DFT results

Task: estimate the r²SCAN+U result for Mn2NbO3(PO4) in Cm.
Answer: constant-volume specific heat capacity at 298 K 0.569 J/(g K)

Task: estimate the r2SCAN result for SrAgF4 in I4/mcm, No. 140.
Answer: constant-volume specific heat capacity at 298 K 0.493 J/(g K)

Task: estimate the r²SCAN+rVV10 result for CsBi2CuS4 in Cmc21.
Answer: constant-volume specific heat capacity at 298 K 0.256 J/(g K)

Task: estimate the r²SCAN+U result for CdVO3 in Pnma, No. 62.
Answer: constant-volume specific heat capacity at 298 K 0.452 J/(g K)